Ir(Sc) Σ11 (113)/[1-10] symmetric tilt grain boundary, fcc Ir host with Sc at the boundary, one solute atom per 0.86 nm² by PBEsol (remark: the same calculation in r2SCAN missed its lab check) → E$_{seg}$ at the most favorable segregation site, relative to a substitutional site in bulk Ir (negative if bound) -0.30 eV
F at the coincidence interface of Ir(111) with TiN(001), one solute atom per 1.02 nm², matched at 16:11 surface cells, rotated by 4.3°, TiN strained by 3.6% and 0.3% by RPBE (remark: not checked against measurements; an idealized interface, with no sites tried inside the TiN) → E$_{seg}$ at the most favorable segregation site, relative to a substitutional site in bulk Ir (negative if bound) -2.57 eV